Computed values

Calculations on indium bismuthide (InBi) (P4/nmm) ((001) in-plane biaxial strain of +0.8%) with r2SCAN (remark: doubtful: it relaxed to a cell whose proportions differ from the given one's by over 8%) yield a DOS within ~0.2 eV of EF of 0.261 states/eV per atom, a mean Fermi speed of 6.599 10⁵ m/s, an energy relative to the unstrained structure of 0.471 meV/atom and a mean in-plane stress (negative in compression) of 0.270 GPa.
Calculations on V₂MoPd intermetallic (P4/mmm) with vdW-DF2 yield a DOS within ~0.2 eV of EF of 1.345 states/eV per atom and a mean Fermi speed of 2.513 10⁵ m/s.
Calculations on MgLa₂ intermetallic (Cmcm) with HSEsol yield a DOS within ~0.2 eV of EF of 0.998 states/eV per atom.
Calculations on V₃In intermetallic (Pm3̄n) (in the Ta₃In lattice) with MS-PBEl yield a DOS within ~0.2 eV of EF of 1.220 states/eV per atom, a spin polarization near the Fermi level of -36.23 % and a highest spin moment of any atom of 0.618 μB.
Calculations on TaW3Mo4 (Pmmm) (on the lattice of TaNb3Mo4) with WC yield a DOS within ~0.2 eV of EF of 0.542 states/eV per atom.
Calculations on Ca2RhPt3 (R-3m) (+2.25% shear strain between [1-100] and [0001]) with r2SCAN yield a DOS within ~0.2 eV of EF of 0.378 states/eV per atom, an energy relative to the unstrained structure of 1.883 meV/atom and a σ_shear of 1.455 GPa.
With r2SCAN, we obtain for Au5Sn (C2) a DOS within ~0.2 eV of EF of 0.272 states/eV per atom.
Calculations on IrRh2Pt (I-4m2) with HSEsol yield a DOS within ~0.2 eV of EF of 0.908 states/eV per atom and a mean Fermi speed of 5.518 10⁵ m/s.